DFT results

pre-reaction complex of the gas-phase oxygen-atom transfer CuI + N<sub>2</sub>O → CuOI + N<sub>2</sub>, singlet by r2SCAN-D4//ωB97X-D3(BJ) (remark: not checked against measurements) -> enthalpy change from the free reactants at 298 K -111.7 kJ/mol